Calculations on MnP-type iron arsenide [Pnma, No. 62] with DFT-r2SCAN yield a G-modulus of 87 GPa and an elastic modulus of 200 GPa.